| compound | space group | system | method | remark | heat of formation [eV per atom] |
|---|---|---|---|---|---|
| KB6 | Pm-3m | - | HSE06 | - | 0.0 |
| MgCu2GeSe4 | I-42m | - | rSCAN | doubtful: it includes the strain energy of another functional's geometry | -0.6 |
| SrBiFeZrO6 | R3 | - | MS2 | not the ground state; doubtful: it includes the strain energy of another functional's geometry | -2.4 |
| tetragonal Fe₂MnTi₃ | P4/mmm | - | PBEsol | - | -0.4 |
| CoIrAgAl3 | I4/mmm | - | LDA | doubtful: it includes the strain energy of another functional's geometry | -0.6 |
| Sn3HfSSe7 | Cm | - | HSE06 | doubtful: it includes the strain energy of another functional's geometry | -0.7 |
| tetragonal FeTaTi₂ | I4/mmm | - | PET-OMat-S (machine-learned potential) | - | -0.1 |
| orthorhombic FeNb₂Ta₃ | Cmmm | ferromagnetic | r2SCAN+rVV10 | doubtful: it includes the strain energy of another functional's geometry | 0.1 |
| tetragonal GeSc₂Te₄ | I4̄m2 | - | rev-vdW-DF2 | - | -0.8 |
| rhombohedral Mo₅Nb₂ | R3̄m | - | PET-OMat-S (machine-learned potential) | - | -0.1 |
| orthorhombic YCd₂SrTe₄ | Imma | Imma atomic arrangement with 62% mixed pairs | r2SCAN+D3(BJ)-ATM+SOC | doubtful: it includes the strain energy of another functional's geometry | -1.1 |
| tetragonal BiSn₃ | I4̄2d | - | rMS-RPBEl | - | 0.0 |